orthorhombic ordered Cd0.5Zn0.5Te (space group Pmn2_1), (100) slab, film thickness 9.0 Å by BLYP+D3(BJ) => electron affinity (EA) 3.10 eV
tetragonal ordered Hf0.5Ti0.5N (space group P4/mmm), (110) slab, film thickness 6.6 Å by PBE => surface formation energy 1.32 J/m2
tetragonal BaNiS2 (space group P4/nmm), (100) slab, film thickness 8.7 Å by PBEsol => DOS within ~0.2 eV of EF 0.691 states/eV per atom
InAs (indium arsenide), (110) thin film, thickness ~9 Å, N replacing the outermost As atoms by HSEsol => calculated min. direct gap 0.180 eV
trigonal NiCuAl (space group P3m1) by PBE (remark: doubtful: it includes the strain energy of another functional's geometry) => formation enthalpy -0.22 eV/atom
rhombohedral PbAl2SnO6 (space group R3) by PBE => unit-cell parameter a 5.315 Å, unit-cell parameter c 13.84 Å
orthorhombic ordered In0.5Sc0.5N (space group Pna2_1), (010) slab, film thickness 3.5 Å by RPBE (remark: doubtful: it includes the strain energy of another functional's geometry) => surface formation energy 1.24 J/m2
trigonal LuF3 (lutetium fluoride) (space group P-3c1), neutral vacant fluorine site (Va_F) (next to 9 F and 3 Lu), F-rich environment, 24 atoms per supercell by PBE (remark: doubtful) => defect formation enthalpy ΔHf 6.18 eV
rhombohedral Zn2PBr (space group R3m), atomically thin sheet, thickness of 2 layers by rVV10 (remark: doubtful: the gap is so narrow that the bands may be crossed or inverted) => calculated min. direct gap 0.020 eV
tetragonal strontium titanate, (100) slab, film thickness 11.1 Å by MACE-MPA-0 (machine-learned potential) => surface formation energy 0.88 J/m2
monoclinic InAl2PAs2 (space group Cm) by SevenNet-0+D3(BJ) (machine-learned potential) => lowest zone-center optical phonon frequency (negative if imaginary) 73.55 cm^-1
wurtzite ZnSe (space group P63mc), (10-10) surface, 13.8 Å film by PBEsol => IP 5.65 eV [measured: ZnSe (phase not stated): ionisation energy = 6.82 eV (photothreshold)]
SrZrPd2Sb2 (space group R3m), neutral Zr-on-Sb antisite (3-fold site), 24-atom cell, from the pure elements by PBEsol => defect formation enthalpy ΔHf 3.99 eV
GaAs (space group Cmc21), neutral Ga vacancy, under +1% of biaxial strain in the (10-10) plane, 32-atom cell, As-rich by PBEsol => defect formation enthalpy ΔHf 2.58 eV
silicon-I, (111) slab, 19.0 Å layer with hydrogen surface passivation by PBEsol => IP 4.65 eV
monoclinic ordered In0.6Al0.4As0.2Sb0.8 (space group Cm), cadmium replacing indium (Cd_In) (site 2 of 3), site fraction 1/9 by PBE (remark: doubtful) => substitution energy E_sub 0.38 eV
orthorhombic RuPdGe2 (space group Pmn2_1), (010) slab, film thickness 11.6 Å by r2SCAN => calculated bandgap energy 0.00 eV
trigonal ordered Sn0.25Si0.75 (space group P3m1) by PBEsol => formation enthalpy 0.14 eV/atom
SrCaPBr (space group P4/mmm), (110) surface, 9.2 Å film by SevenNet-0 (machine-learned potential) => surface formation energy 0.30 J/m2
ScAu2In, (110) thin film, thickness ≈ 7 Å by AM05 (remark: doubtful) => DOS within ~0.2 eV of EF 0.630 states/eV per atom
rhombohedral ordered Ge0.5Si2.5N4 (space group R-3m) by rSCAN => calculated maximum bandgap in the neighbourhood of the Fermi energy 2.890 eV, calculated highest occupied to lowest unoccupied eigenvalue gap 2.890 eV
orthorhombic ordered Ga0.75Al0.25P (space group Amm2) by HSEsol => calculated maximum bandgap in the neighbourhood of the Fermi energy 2.186 eV, calculated highest occupied to lowest unoccupied eigenvalue gap 2.186 eV
SiO2 (silica), (001) thin film, thickness ~9 Å, Se replacing the outermost O atoms by PBE0@PBE => electron affinity (EA) 3.29 eV
ZrSiTe (space group P4/nmm), neutral Te interstitial, 24-atom cell, from the pure elements by AM05 (remark: doubtful: it includes the strain energy of another functional's geometry) => defect formation enthalpy ΔHf 4.23 eV
triclinic ScInGa2Al4O12 (space group P1) by PBEsol => average bond length from Sc to its 6 closest atoms 2.094 Å
trigonal ordered Mg0.25Cd0.75Se0.5Te0.5 (space group P3m1), (11-20) slab, film thickness 6.8 Å by PBE => electron affinity (EA) 3.79 eV
Y2BNBr2 (space group Cm) by LDA (remark: doubtful: it includes the strain energy of another functional's geometry) => formation enthalpy -1.61 eV/atom
hexagonal Pt6SiGe2 (space group P-6) by BLYP => DOS within ~0.4 eV of EF 0.217 states/eV per atom
n = 2 Ruddlesden–Popper Sr3Ti2O7, neutral vacant titanium site (Va_Ti), 24 atoms/cell by PBEsol+U => total spin moment per cell 4 Bohr magnetons, maximum atom-resolved spin moment 0.725 Bohr magnetons
trigonal TaGeSi (space group P3_212), (0001) slab, film thickness 11.1 Å by PBEsol => DOS within ~0.2 eV of EF 0.680 states/eV per atom
Hg2ZnSTe2 (space group Imm2) by SevenNet-0 (machine-learned potential) => bulk modulus K 39 GPa
orthorhombic ZnGeN2 (space group Pna21), (010) surface, 16.0 Å film by PBEsol => surface formation energy 1.80 J/m2